Relaxed structures from a DFT study of interstitial C near the interface of SiO2 on 4H-SiC(11-20)

They can include metastable forms and reference structures, such as a clean host or a free molecule. Learned potentials proposed many of the starting structures, and made any amorphous part.

A periodic cell (C81H4O57Si106, charge +2), relaxed in r2SCAN:
248
Lattice="10.6618 0 0 0 10.0772 0 0.455 0.5969 26.1351" pbc="T T T"
C 8.079 2.095 0.542
Si 2.818 0.144 0.624
C 2.824 2.072 0.571
C 6.412 9.524 0.596
Si 8.116 0.175 0.724
C 0.964 4.536 0.748
Si 4.558 5.2 0.735
C 4.553 7.077 0.655
C 10.049 7.238 0.717
Si 6.333 7.634 0.672
C 1.088 9.528 0.746
Si 1.031 2.639 0.757
Si 6.302 2.714 0.82
C 6.341 4.587 0.817
Si 10.002 5.41 0.842
Si 1.19 7.685 0.882
Si 5.444 0.142 2.172
Si 0.132 0.172 2.227
C 0.12 2.062 2.231
Si 3.682 2.666 2.202
Si 9.029 2.728 2.151
C 3.689 4.55 2.238
C 9.026 4.631 2.209
C 7.269 7.12 2.21
Si 9.044 7.784 2.242
C 3.675 9.616 2.193
C 9.018 9.663 2.225
C 5.444 2.031 2.269
Si 1.928 5.172 2.304
Si 7.249 5.245 2.314
Si 3.722 7.716 2.26
C 1.983 7.038 2.362
C 2.787 2.06 3.736
C 8.134 2.096 3.705
C 6.358 9.621 3.719
Si 2.8 0.167 3.759
Si 8.128 0.198 3.768
Si 1.011 2.683 3.798
Si 6.349 2.687 3.799
C 1.015 4.565 3.803
C 6.355 4.577 3.798
Si 4.581 5.206 3.796
Si 9.916 5.225 3.807
C 4.612 7.102 3.772
C 9.914 7.12 3.77
Si 1.038 7.726 3.83
Si 6.376 7.739 3.778
C 1.026 9.614 3.756
Si 0.132 0.171 5.317
Si 5.462 0.171 5.297
C 0.126 2.063 5.313
C 5.462 2.064 5.312
Si 3.683 2.687 5.304
Si 9.018 2.697 5.3
C 3.687 4.576 5.312
C 9.017 4.584 5.309
Si 1.913 5.208 5.348
Si 7.242 5.215 5.343
C 1.92 7.103 5.342
C 7.252 7.109 5.305
Si 3.698 7.728 5.321
Si 9.021 7.739 5.325
C 3.688 9.617 5.289
C 9.013 9.63 5.293
Si 2.797 0.171 6.848
Si 8.126 0.176 6.849
C 2.794 2.065 6.829
C 8.125 2.071 6.828
C 4.583 7.104 6.841
C 9.912 7.11 6.847
C 1.019 9.619 6.846
C 6.35 9.619 6.828
Si 1.017 2.689 6.869
Si 6.348 2.691 6.866
C 1.021 4.577 6.864
C 6.352 4.58 6.86
Si 4.577 5.21 6.866
Si 9.91 5.215 6.865
Si 1.027 7.732 6.878
Si 6.356 7.732 6.855
C 5.457 2.066 8.391
C 10.787 2.068 8.399
Si 3.68 2.688 8.385
Si 9.012 2.694 8.39
C 3.688 4.577 8.389
C 9.019 4.582 8.384
Si 1.913 5.21 8.413
Si 7.244 5.213 8.405
C 1.916 7.106 8.398
C 7.247 7.107 8.38
Si 3.691 7.728 8.388
Si 9.021 7.733 8.396
C 3.682 9.616 8.376
C 9.012 9.622 8.377
Si 5.458 10.249 8.388
Si 10.788 10.252 8.399
C 2.785 2.061 9.904
C 8.117 2.068 9.918
Si 6.342 2.69 9.947
C 1.025 4.579 9.943
C 6.357 4.579 9.935
Si 4.581 5.207 9.937
Si 9.913 5.213 9.93
C 4.587 7.1 9.904
C 9.918 7.107 9.921
Si 1.027 7.733 9.942
Si 6.361 7.731 9.926
C 1.01 9.624 9.932
C 6.343 9.62 9.919
Si 2.788 10.245 9.927
Si 8.12 10.25 9.926
Si 1.011 2.692 9.957
Si 3.665 2.682 11.444
C 7.274 7.107 11.448
Si 3.698 7.715 11.441
C 5.441 2.069 11.483
C 10.77 2.083 11.51
Si 9 2.694 11.464
C 3.691 4.564 11.466
C 9.03 4.582 11.457
Si 1.925 5.213 11.488
Si 7.252 5.21 11.476
C 1.924 7.106 11.465
Si 9.044 7.738 11.469
C 3.674 9.605 11.459
C 9.003 9.624 11.456
Si 5.438 10.254 11.466
Si 10.778 10.26 11.483
C 2.732 2.036 12.918
C 4.642 7.038 12.909
C 8.078 2.049 12.987
Si 6.325 2.69 13.046
C 6.372 4.573 13.028
Si 4.591 5.161 13.016
Si 9.944 5.234 12.98
C 9.946 7.116 13.011
Si 1.066 7.745 13.022
Si 6.377 7.741 12.966
C 0.993 9.621 13.015
C 6.299 9.631 12.995
Si 2.76 10.234 13
Si 8.078 10.229 12.994
Si 1.015 2.727 13.067
C 1.075 4.624 13.057
Si 3.56 2.593 14.448
Si 8.966 2.733 14.432
Si 3.85 7.681 14.412
C 9.029 4.612 14.486
Si 7.277 5.301 14.513
C 2.066 7.208 14.544
C 7.254 7.162 14.515
Si 9.014 7.703 14.542
C 3.716 9.524 14.491
C 8.98 9.559 14.474
Si 10.689 10.218 14.519
C 5.35 2.041 14.574
C 10.711 2.036 14.582
C 3.715 4.499 14.599
Si 1.983 5.327 14.614
Si 5.443 10.224 14.593
H 8.487 9.94 15.377
H 2.858 2.078 15.639
O 0.953 5.055 15.843
O 4.749 7.261 15.751
O 3.053 9.482 15.818
O 8.427 2.335 15.947
O 5.462 2.695 15.888
O 6.422 5.012 15.879
Si 10.006 5.309 15.929
O 9.691 6.921 15.869
O 0.551 9.47 15.875
O 6.192 9.468 15.851
O 0.324 2.43 15.991
Si 4.976 4.284 15.996
Si 6.284 7.821 15.984
Si 1.776 8.413 15.967
Si 9.66 2.793 16.922
O 9.588 4.408 17.231
O 4.329 4.596 17.438
O 1.658 7.62 17.365
O 6.92 7.496 17.455
O 9.636 2.009 18.306
Si 7.161 8.156 18.92
Si 4.532 4.267 18.989
Si 1.735 7.826 18.954
O 8.608 8.904 18.974
O 3.324 8.021 19.238
O 5.857 9.097 19.171
O 4.098 2.758 19.319
O 6.09 4.405 19.389
O 0.65 8.974 19.356
O 3.644 10.407 19.747
Si 9.259 2.102 19.858
O 3.653 5.235 19.915
O 1.374 6.533 19.879
Si 4.41 9.02 19.88
Si 9.844 9.241 19.983
O 7.711 2.447 20.118
O 1.724 2.094 20.245
O 7.213 7.132 20.18
Si 3.306 1.77 20.283
O 9.674 0.688 20.49
O 10.101 3.252 20.634
Si 6.866 3.716 20.623
Si 2.424 5.732 20.817
Si 0.909 3.066 21.223
O 7.77 4.856 21.322
O 9.742 8.406 21.366
O 4.64 8.62 21.433
O 1.621 4.483 21.477
Si 7.21 6.344 21.581
O 5.83 3.269 21.768
O 3.682 1.857 21.867
O 3.051 6.589 22.049
O 5.71 6.339 22.211
Si 4.446 7.342 22.391
Si 5.032 2.215 22.656
O 0.791 2.371 22.735
O 8.186 6.938 22.756
Si 9.026 8.324 22.788
O 5.942 0.919 22.931
O 7.996 9.52 23.134
Si 7.201 0.614 23.882
O 8.155 1.988 23.877
O 4.45 7.87 23.924
O 10.159 8.282 23.956
O 4.673 2.855 24.093
Si 1.029 3.112 24.101
O 2.374 3.949 24.249
O 10.032 4.021 24.176
O 7.585 4.529 24.421
C 10.343 5.253 24.533
Si 8.459 3.189 24.862
Si 3.747 3.625 25.138
Si 3.97 8.348 25.369
Si 10.328 9.004 25.378
O 6.499 10.511 25.36
O 4.362 5.082 25.53
O 9.441 5.642 25.525
Si 7.625 5.782 25.47
O 7.471 7.394 25.465
O 0.977 9.995 25.513
O 3.89 9.988 25.478
O 9.156 10.118 25.519
O 0.716 2.537 25.562
H 6.056 2.894 25.737
O 2.474 7.754 25.692
H 1.966 5.545 26.032

A periodic cell (C81H4O57Si106, charge +2), relaxed in r2SCAN:
248
Lattice="10.6618 0 0 0 10.0772 0 0.455 0.5969 26.1351" pbc="T T T"
C 8.123 2.118 0.509
Si 2.858 0.162 0.631
C 2.848 2.078 0.583
C 6.433 9.521 0.624
Si 8.116 0.228 0.711
Si 4.587 5.185 0.728
C 4.567 7.076 0.65
Si 6.359 7.624 0.672
Si 1.043 2.63 0.78
Si 6.343 2.728 0.777
C 0.958 4.53 0.788
C 6.36 4.601 0.822
Si 9.943 5.32 0.818
C 10.093 7.208 0.794
C 1.147 9.513 0.807
Si 1.244 7.659 0.932
Si 5.47 0.153 2.188
Si 3.717 2.667 2.199
Si 9.042 2.723 2.156
C 3.708 4.55 2.244
C 7.286 7.107 2.225
C 3.704 9.614 2.2
C 9.042 9.656 2.201
Si 0.161 0.18 2.264
C 5.483 2.038 2.258
C 0.142 2.055 2.268
C 9.042 4.615 2.277
Si 1.938 5.151 2.313
Si 7.262 5.22 2.329
Si 3.754 7.712 2.268
Si 9.048 7.767 2.292
C 2.018 7.022 2.397
C 2.813 2.057 3.742
C 8.153 2.085 3.72
C 6.382 9.614 3.729
Si 2.825 0.167 3.766
Si 8.147 0.197 3.769
Si 1.034 2.678 3.815
Si 6.369 2.68 3.798
C 1.035 4.558 3.828
C 6.368 4.569 3.822
Si 4.597 5.195 3.801
Si 9.93 5.205 3.83
C 4.635 7.095 3.783
C 9.936 7.11 3.799
Si 6.396 7.73 3.788
C 1.049 9.604 3.78
Si 1.058 7.717 3.853
Si 0.151 0.166 5.333
Si 5.482 0.166 5.304
C 0.145 2.055 5.332
C 5.481 2.057 5.319
Si 3.702 2.68 5.309
Si 9.035 2.69 5.31
C 3.704 4.57 5.324
C 9.034 4.576 5.339
C 7.271 7.101 5.319
Si 3.717 7.721 5.328
Si 9.039 7.731 5.343
C 3.708 9.609 5.298
C 9.032 9.622 5.298
Si 1.931 5.199 5.361
Si 7.258 5.204 5.356
C 1.94 7.094 5.361
C 2.81 2.058 6.839
C 8.14 2.063 6.842
C 6.366 9.612 6.839
Si 2.813 0.165 6.853
Si 8.141 0.17 6.854
Si 1.033 2.683 6.881
Si 6.363 2.684 6.871
C 1.036 4.57 6.882
C 6.367 4.572 6.876
Si 4.593 5.202 6.872
Si 9.924 5.205 6.882
C 4.599 7.096 6.851
C 9.928 7.102 6.866
Si 1.043 7.724 6.89
Si 6.372 7.724 6.862
C 1.035 9.611 6.861
C 5.471 2.059 8.401
C 10.799 2.061 8.412
Si 3.693 2.681 8.39
Si 9.025 2.686 8.401
C 3.7 4.569 8.399
C 9.031 4.574 8.403
Si 1.926 5.203 8.423
Si 7.256 5.204 8.415
C 1.93 7.098 8.411
C 7.261 7.099 8.391
Si 3.705 7.721 8.392
Si 9.034 7.726 8.406
C 3.696 9.608 8.385
C 9.025 9.615 8.387
Si 5.471 10.242 8.393
Si 10.801 10.246 8.407
C 2.796 2.053 9.912
C 8.128 2.061 9.933
C 6.367 4.571 9.947
Si 4.592 5.199 9.941
Si 9.924 5.205 9.941
C 4.598 7.093 9.91
C 9.928 7.1 9.934
Si 1.038 7.726 9.947
Si 6.372 7.723 9.929
C 1.02 9.617 9.943
C 6.354 9.613 9.929
Si 2.798 10.239 9.93
Si 8.13 10.243 9.931
Si 1.022 2.685 9.964
Si 6.353 2.683 9.953
C 1.036 4.572 9.954
Si 3.674 2.675 11.447
Si 3.706 7.709 11.438
C 5.45 2.062 11.493
C 10.778 2.076 11.52
Si 9.008 2.687 11.476
C 3.699 4.557 11.471
C 9.037 4.574 11.471
Si 1.933 5.205 11.493
Si 7.261 5.202 11.482
C 1.931 7.099 11.471
C 7.283 7.099 11.455
Si 9.052 7.731 11.475
C 3.682 9.598 11.465
C 9.011 9.617 11.466
Si 5.447 10.247 11.47
Si 10.786 10.255 11.488
C 2.738 2.029 12.924
C 4.649 7.03 12.907
C 8.087 2.043 13.009
C 6.378 4.565 13.037
Si 4.597 5.153 13.015
Si 9.948 5.226 12.988
C 9.95 7.109 13.021
Si 1.068 7.739 13.018
Si 6.382 7.734 12.963
C 0.999 9.615 13.024
C 6.307 9.625 13.004
Si 2.766 10.229 13
Si 8.085 10.223 12.999
Si 1.022 2.72 13.07
Si 6.333 2.682 13.054
C 1.079 4.617 13.063
Si 3.846 7.675 14.395
Si 3.565 2.585 14.451
Si 8.975 2.725 14.456
C 9.033 4.606 14.502
Si 7.28 5.291 14.519
C 2.067 7.202 14.534
C 7.256 7.152 14.514
Si 9.016 7.701 14.545
C 3.722 9.517 14.491
C 8.985 9.555 14.483
Si 10.694 10.216 14.523
C 5.356 2.034 14.585
C 10.723 2.034 14.593
C 3.718 4.492 14.596
Si 1.986 5.321 14.61
Si 5.448 10.216 14.596
H 8.491 9.937 15.384
H 2.868 2.074 15.646
O 4.731 7.244 15.739
O 0.959 5.063 15.847
O 3.055 9.474 15.818
O 5.467 2.697 15.899
O 6.417 5.014 15.888
Si 10.012 5.315 15.933
O 9.686 6.925 15.883
Si 1.776 8.408 15.944
O 6.188 9.446 15.859
O 0.553 9.468 15.885
O 8.462 2.33 15.988
O 0.357 2.433 15.999
Si 4.97 4.285 15.99
Si 6.263 7.797 15.957
Si 9.707 2.807 16.94
O 9.61 4.421 17.246
O 1.644 7.596 17.335
O 4.294 4.611 17.422
O 6.852 7.444 17.449
O 9.736 2.056 18.348
Si 1.695 7.771 18.916
Si 7.068 8.171 18.863
O 8.533 8.897 18.893
Si 4.464 4.253 18.968
O 5.779 9.12 19.125
O 4.045 2.734 19.263
O 3.272 7.97 19.251
O 0.603 8.927 19.325
O 6.022 4.399 19.38
O 3.534 10.379 19.674
O 1.289 6.482 19.822
Si 4.333 9.019 19.849
Si 9.277 2.12 19.88
O 3.586 5.209 19.914
Si 9.79 9.248 19.852
O 7.711 2.457 20.039
Si 3.243 1.752 20.232
O 1.67 2.101 20.234
O 7.125 7.232 20.211
O 9.598 0.644 20.449
Si 6.82 3.672 20.58
O 10.072 3.173 20.802
Si 2.335 5.702 20.791
Si 0.917 3.004 21.34
O 7.686 4.865 21.261
O 9.59 8.382 21.271
O 4.604 8.627 21.405
O 1.577 4.469 21.489
Si 6.97 6.267 21.5
O 5.816 3.206 21.731
O 3.67 1.803 21.793
O 2.885 6.675 21.987
O 5.473 6.242 22.078
Si 8.427 8.433 22.314
Si 4.309 7.352 22.357
Si 4.957 2.217 22.646
O 7.844 7.032 22.693
O 0.998 2.282 22.803
O 5.855 0.915 22.974
O 7.994 9.668 23.129
C 0.417 7.049 23.602
Si 7.115 0.754 23.949
O 8.056 2.06 23.927
O 4.383 7.859 23.888
O 4.55 2.91 24.03
O 10.608 8.038 23.956
O 10.057 3.788 24.053
Si 0.876 3.136 24.172
O 2.243 4.022 24.339
O 7.63 4.603 24.43
Si 8.66 3.33 24.753
Si 3.656 3.669 25.129
Si 3.982 8.341 25.375
O 6.469 10.471 25.39
O 4.337 5.098 25.532
Si 7.789 5.808 25.533
O 7.485 7.435 25.462
O 3.882 9.98 25.47
O 9.124 10.063 25.464
O 0.769 2.462 25.644
O 0.982 10.027 25.563
H 6.038 2.904 25.733
O 9.418 5.706 25.674
O 2.468 7.756 25.69
Si 10.348 9.089 25.705
H 1.943 5.522 26.054

A periodic cell (C81H4O57Si106, charge +2), relaxed in r2SCAN:
248
Lattice="10.6618 0 0 0 10.0772 0 0.455 0.5969 26.1351" pbc="T T T"
C 8.149 2.134 0.529
Si 2.887 0.165 0.641
C 2.876 2.08 0.592
C 4.593 7.078 0.639
C 6.473 9.526 0.623
Si 8.158 0.243 0.739
Si 4.612 5.185 0.714
Si 6.388 7.631 0.665
Si 1.072 2.643 0.789
Si 6.372 2.736 0.778
C 0.985 4.543 0.793
C 6.383 4.607 0.829
Si 9.976 5.353 0.821
C 10.116 7.242 0.809
C 1.178 9.537 0.833
Si 1.258 7.684 0.949
Si 5.5 0.16 2.181
Si 3.741 2.675 2.195
Si 9.065 2.742 2.156
C 3.73 4.558 2.241
C 7.306 7.118 2.23
C 3.737 9.619 2.209
C 9.064 9.675 2.239
Si 0.181 0.195 2.27
C 5.506 2.046 2.262
C 0.163 2.071 2.279
C 9.068 4.633 2.284
Si 1.96 5.165 2.31
Si 7.287 5.233 2.326
Si 3.778 7.717 2.258
Si 9.07 7.788 2.285
C 2.042 7.033 2.411
C 2.832 2.066 3.744
C 8.171 2.099 3.729
C 6.402 9.625 3.736
Si 2.845 0.175 3.762
Si 8.167 0.21 3.777
Si 1.051 2.691 3.813
Si 6.388 2.692 3.794
C 1.054 4.571 3.832
C 6.386 4.58 3.823
Si 4.616 5.205 3.791
Si 9.949 5.221 3.828
C 4.654 7.104 3.784
C 9.954 7.124 3.807
Si 6.415 7.741 3.782
C 1.071 9.617 3.792
Si 1.077 7.729 3.853
Si 0.166 0.178 5.33
Si 5.497 0.175 5.296
C 0.158 2.067 5.335
C 5.494 2.067 5.32
Si 3.716 2.691 5.3
Si 9.048 2.702 5.306
C 3.718 4.58 5.323
C 9.048 4.588 5.344
Si 7.273 5.216 5.349
C 7.285 7.112 5.322
Si 3.732 7.731 5.319
Si 9.053 7.744 5.34
C 3.723 9.619 5.301
C 9.047 9.634 5.312
Si 1.945 5.211 5.355
C 1.955 7.105 5.368
Si 2.823 0.174 6.844
C 2.818 2.068 6.836
C 8.148 2.074 6.844
C 6.377 9.622 6.84
Si 8.15 0.181 6.851
Si 1.042 2.694 6.873
Si 6.373 2.694 6.862
C 1.046 4.581 6.882
C 6.376 4.582 6.875
Si 4.603 5.213 6.862
Si 9.935 5.218 6.876
C 4.61 7.106 6.85
C 9.939 7.113 6.87
Si 1.053 7.735 6.885
Si 6.382 7.735 6.853
C 1.046 9.622 6.865
C 5.473 2.068 8.397
C 10.802 2.071 8.411
Si 3.697 2.692 8.378
Si 9.029 2.697 8.392
C 3.705 4.579 8.396
C 9.036 4.583 8.403
Si 1.932 5.214 8.414
Si 7.263 5.216 8.404
C 1.937 7.109 8.412
C 7.268 7.109 8.389
Si 3.711 7.731 8.381
Si 9.04 7.736 8.399
C 3.702 9.618 8.383
C 9.031 9.625 8.39
Si 5.476 10.251 8.382
Si 10.806 10.256 8.399
C 2.794 2.062 9.904
C 8.127 2.069 9.932
Si 6.354 2.694 9.936
C 6.367 4.579 9.942
Si 4.593 5.211 9.93
Si 9.926 5.216 9.933
C 4.601 7.102 9.904
C 9.931 7.109 9.933
Si 1.04 7.736 9.938
Si 6.375 7.732 9.916
C 1.022 9.627 9.94
C 6.356 9.621 9.924
Si 2.799 10.248 9.918
Si 8.131 10.252 9.924
Si 1.02 2.697 9.951
C 1.037 4.581 9.951
Si 3.668 2.687 11.428
C 7.283 7.105 11.444
Si 3.703 7.717 11.424
C 5.444 2.067 11.484
C 10.773 2.085 11.517
Si 9.003 2.699 11.467
C 3.696 4.566 11.465
C 9.036 4.582 11.467
Si 1.93 5.217 11.482
Si 7.262 5.211 11.469
C 1.93 7.109 11.465
Si 9.052 7.739 11.466
C 3.68 9.607 11.46
C 9.009 9.626 11.462
Si 5.445 10.251 11.456
Si 10.783 10.264 11.478
C 2.734 2.038 12.913
C 4.645 7.04 12.893
Si 6.382 7.734 12.946
C 8.077 2.047 13.014
Si 6.326 2.693 13.022
C 6.371 4.566 13.028
Si 4.594 5.162 13.005
Si 9.943 5.236 12.984
C 9.944 7.119 13.016
Si 1.062 7.749 13.007
C 0.992 9.626 13.015
C 6.304 9.627 12.99
Si 2.759 10.238 12.985
Si 8.084 10.228 12.995
Si 1.01 2.735 13.06
C 1.075 4.627 13.056
Si 3.54 2.608 14.436
Si 3.836 7.676 14.377
Si 8.969 2.737 14.462
C 9.028 4.615 14.496
Si 7.275 5.291 14.511
C 7.247 7.149 14.495
C 2.06 7.217 14.519
Si 9.008 7.705 14.541
C 3.703 9.534 14.487
C 8.977 9.562 14.48
Si 10.69 10.225 14.516
C 5.346 2.03 14.601
C 10.72 2.044 14.59
C 3.713 4.5 14.592
Si 1.978 5.333 14.6
Si 5.46 10.205 14.581
H 8.49 9.944 15.385
H 2.867 2.081 15.639
O 4.71 7.236 15.709
O 0.953 5.076 15.833
O 6.178 9.436 15.839
O 3.051 9.481 15.8
O 5.478 2.685 15.868
O 6.407 4.988 15.872
Si 10.006 5.326 15.932
O 9.678 6.934 15.873
Si 6.244 7.785 15.932
Si 1.764 8.411 15.948
O 0.554 9.484 15.873
O 8.465 2.339 15.991
O 0.352 2.443 15.987
Si 4.95 4.292 16.003
Si 9.708 2.816 16.954
O 9.607 4.432 17.237
O 1.603 7.575 17.307
O 4.264 4.56 17.426
O 6.796 7.392 17.392
O 9.757 2.078 18.358
Si 6.932 8.137 18.816
O 8.351 8.938 18.794
Si 1.547 7.748 18.905
Si 4.39 4.241 19.001
O 5.615 9.059 19.028
O 0.414 8.88 19.223
O 4.009 2.715 19.296
O 3.11 7.956 19.275
O 5.938 4.409 19.414
O 3.434 10.367 19.62
O 1.151 6.445 19.79
Si 4.208 8.994 19.825
Si 9.603 9.209 19.787
Si 9.239 2.106 19.884
O 3.446 5.196 19.874
O 7.689 2.519 19.972
O 6.941 7.107 20.05
Si 3.225 1.717 20.269
O 1.663 2.102 20.291
O 9.498 0.609 20.404
Si 6.784 3.689 20.592
Si 2.216 5.708 20.781
O 10.03 3.115 20.852
O 9.348 8.288 21.103
O 7.595 4.907 21.284
Si 0.88 2.989 21.383
Si 6.804 6.297 21.43
O 4.499 8.63 21.379
O 1.491 4.475 21.516
O 5.816 3.142 21.737
O 3.726 1.676 21.807
O 5.285 6.192 21.968
O 2.744 6.71 21.959
Si 4.193 7.347 22.325
Si 8.582 8.282 22.476
O 7.523 7.134 22.628
Si 5.014 2.115 22.662
O 1.009 2.263 22.838
O 5.977 0.851 22.967
O 8.191 9.612 23.217
O 9.99 7.475 23.289
Si 7.251 0.688 23.943
O 8.123 2.051 23.932
O 4.328 7.843 23.862
O 4.574 2.816 24.042
O 10.098 3.812 24.074
Si 0.906 3.139 24.193
C 10.669 7.926 24.157
O 2.289 4.002 24.341
O 7.662 4.598 24.44
Si 8.698 3.328 24.756
Si 3.704 3.635 25.12
Si 3.992 8.343 25.361
O 6.537 10.469 25.384
O 4.388 5.068 25.52
Si 7.816 5.806 25.536
O 7.517 7.435 25.464
O 3.915 9.984 25.482
O 9.21 10.134 25.531
Si 10.417 9.087 25.607
O 1.061 10.045 25.598
O 0.79 2.474 25.666
H 6.071 2.898 25.737
O 9.437 5.71 25.699
O 2.499 7.757 25.733
H 1.968 5.532 26.056

A periodic cell (C81H4O57Si106, charge +4), relaxed in r2SCAN:
248
Lattice="10.6618 0 0 0 10.0772 0 0.455 0.5969 26.1351" pbc="T T T"
C 8.107 2.083 0.49
Si 2.834 0.153 0.625
C 2.836 2.07 0.576
C 6.413 9.494 0.573
Si 8.106 0.187 0.659
Si 4.572 5.175 0.731
C 4.552 7.062 0.671
Si 6.343 7.6 0.657
Si 1.03 2.617 0.773
Si 6.329 2.696 0.762
C 0.942 4.516 0.789
C 6.342 4.569 0.812
Si 9.925 5.305 0.802
C 10.075 7.192 0.775
C 1.122 9.503 0.799
Si 1.216 7.651 0.93
Si 9.027 2.701 2.132
Si 5.457 0.136 2.159
Si 0.138 0.163 2.25
Si 3.706 2.654 2.189
C 7.269 7.088 2.221
C 3.687 9.603 2.2
C 9.018 9.64 2.186
C 0.128 2.04 2.267
C 5.471 2.02 2.257
C 3.693 4.536 2.253
C 9.026 4.595 2.271
Si 1.921 5.141 2.304
Si 7.247 5.201 2.311
Si 3.737 7.701 2.27
Si 9.031 7.753 2.266
C 2.001 7.012 2.399
Si 8.134 0.181 3.749
C 2.802 2.045 3.745
C 8.142 2.07 3.717
C 6.367 9.599 3.721
Si 2.812 0.156 3.759
Si 1.02 2.666 3.804
Si 6.358 2.666 3.786
C 1.021 4.546 3.831
C 6.354 4.555 3.822
Si 4.583 5.184 3.794
Si 9.914 5.193 3.814
C 4.62 7.083 3.791
C 9.92 7.097 3.792
Si 1.043 7.707 3.846
Si 6.384 7.716 3.778
C 1.033 9.594 3.78
Si 0.142 0.156 5.325
Si 5.474 0.154 5.293
C 0.136 2.045 5.337
C 5.472 2.045 5.323
Si 3.693 2.67 5.3
Si 9.026 2.678 5.296
C 3.693 4.559 5.333
C 9.023 4.564 5.343
Si 7.249 5.196 5.343
C 7.261 7.09 5.322
Si 3.708 7.712 5.326
Si 9.029 7.722 5.333
C 3.698 9.599 5.303
C 9.022 9.611 5.296
Si 1.92 5.191 5.351
C 1.929 7.085 5.365
Si 8.137 0.161 6.848
C 2.804 2.049 6.846
C 8.135 2.053 6.848
C 6.363 9.603 6.843
Si 2.809 0.156 6.851
Si 1.028 2.676 6.871
Si 6.36 2.675 6.861
C 1.03 4.561 6.889
C 6.361 4.562 6.883
Si 4.587 5.196 6.864
Si 9.919 5.2 6.87
C 4.595 7.088 6.86
C 9.923 7.094 6.868
Si 1.039 7.717 6.888
Si 6.369 7.717 6.861
C 1.031 9.604 6.866
C 5.468 2.05 8.41
C 10.797 2.054 8.421
Si 3.692 2.677 8.381
Si 9.025 2.682 8.39
C 3.7 4.563 8.409
C 9.03 4.566 8.413
Si 1.926 5.2 8.415
Si 7.258 5.202 8.406
C 1.931 7.093 8.419
C 7.262 7.093 8.403
Si 3.707 7.715 8.396
Si 9.037 7.721 8.407
C 3.699 9.602 8.394
C 9.027 9.608 8.393
Si 5.473 10.233 8.394
Si 10.803 10.239 8.407
C 2.798 2.047 9.92
C 8.132 2.054 9.945
Si 6.361 2.684 9.938
Si 4.597 5.2 9.935
Si 9.93 5.205 9.937
C 4.606 7.088 9.927
C 9.935 7.096 9.944
Si 6.381 7.718 9.942
C 6.363 9.606 9.943
Si 2.806 10.232 9.935
Si 8.139 10.236 9.936
Si 1.023 2.686 9.954
C 1.041 4.568 9.964
C 6.372 4.566 9.961
Si 1.046 7.722 9.952
C 1.029 9.613 9.952
Si 3.679 2.679 11.434
C 5.454 2.053 11.505
C 10.785 2.073 11.533
Si 9.015 2.691 11.471
C 3.711 4.556 11.481
C 9.049 4.571 11.485
Si 1.942 5.209 11.491
Si 7.277 5.203 11.483
C 1.946 7.099 11.485
C 7.297 7.095 11.483
Si 3.721 7.706 11.455
Si 9.069 7.728 11.487
C 3.698 9.595 11.481
C 9.026 9.615 11.477
Si 5.462 10.235 11.483
Si 10.801 10.252 11.495
C 2.755 2.026 12.933
C 4.669 7.036 12.941
C 8.09 2.034 13.037
Si 6.349 2.692 13.015
Si 4.615 5.158 13.014
Si 9.964 5.231 13.001
C 9.968 7.113 13.041
Si 1.092 7.743 13.032
Si 6.411 7.724 13.003
C 1.021 9.618 13.036
C 6.331 9.618 13.029
Si 2.79 10.227 13.008
Si 8.113 10.216 13.016
Si 1.026 2.732 13.068
C 1.096 4.622 13.074
C 6.391 4.558 13.06
Si 3.548 2.614 14.448
Si 3.895 7.664 14.449
Si 8.992 2.736 14.477
C 9.056 4.612 14.52
Si 7.309 5.289 14.548
C 3.742 9.54 14.534
C 9.008 9.558 14.502
Si 10.722 10.22 14.536
C 10.745 2.038 14.601
C 3.738 4.496 14.595
Si 2.004 5.334 14.618
C 2.104 7.226 14.559
C 7.277 7.151 14.581
Si 9.046 7.7 14.575
Si 5.523 10.185 14.636
C 5.365 2.014 14.668
H 8.527 9.949 15.407
H 2.893 2.085 15.663
O 4.769 7.25 15.804
O 3.085 9.506 15.825
O 5.525 2.695 15.878
O 6.435 4.988 15.912
O 0.99 5.077 15.858
O 9.725 6.932 15.904
O 6.23 9.438 15.918
O 0.585 9.49 15.901
O 8.493 2.331 16.004
O 0.381 2.447 15.985
Si 4.964 4.317 16.002
Si 10.042 5.322 15.958
Si 1.799 8.427 15.985
Si 6.308 7.789 16.071
Si 9.739 2.809 16.963
O 9.638 4.423 17.258
O 4.243 4.61 17.397
O 1.692 7.62 17.363
O 6.872 7.494 17.608
O 9.79 2.052 18.354
Si 4.428 4.23 18.95
O 8.621 8.954 18.943
Si 1.757 7.805 18.956
Si 7.137 8.322 18.983
O 4 2.704 19.169
O 3.346 7.993 19.246
O 5.813 9.2 19.22
O 5.999 4.362 19.289
O 0.689 8.984 19.346
O 1.337 6.516 19.842
O 3.525 10.388 19.793
Si 9.308 2.153 19.887
O 3.585 5.181 19.921
Si 4.35 9.047 19.931
Si 9.896 9.295 19.936
O 7.736 2.491 19.974
Si 3.221 1.798 20.237
O 1.648 2.132 20.223
O 9.659 0.701 20.481
Si 6.833 3.704 20.502
O 7.272 7.638 20.641
O 10.069 3.234 20.797
Si 2.349 5.697 20.816
O 7.707 4.964 21.064
O 9.675 8.437 21.321
Si 0.907 3.023 21.352
O 1.568 4.485 21.509
O 4.628 8.599 21.458
O 5.902 3.277 21.725
Si 7.046 6.247 21.701
O 3.673 2.003 21.768
O 2.931 6.639 22.01
Si 8.251 8.356 22.03
O 5.521 6.226 22.144
Si 4.33 7.329 22.41
Si 4.982 2.318 22.632
O 0.989 2.272 22.794
O 8.022 6.952 22.798
O 5.789 0.964 22.944
O 7.819 9.574 22.933
O 0.43 7.048 23.4
Si 7.082 0.67 23.856
O 8.043 1.978 23.897
O 4.401 7.835 23.929
O 4.58 3.011 24.014
O 10.025 3.742 24.04
C 10.721 7.886 24.039
Si 0.851 3.112 24.172
O 2.213 4.008 24.341
O 7.602 4.553 24.412
Si 8.625 3.263 24.72
Si 3.636 3.684 25.123
O 6.454 10.395 25.324
Si 3.972 8.332 25.399
O 9.103 10.014 25.421
O 4.291 5.117 25.547
Si 7.774 5.77 25.511
O 7.454 7.394 25.463
O 3.87 9.969 25.478
O 0.751 2.444 25.647
Si 10.333 9.023 25.591
O 0.954 10.012 25.578
H 6.014 2.848 25.733
O 9.396 5.67 25.668
O 2.456 7.747 25.7
H 1.925 5.512 26.056
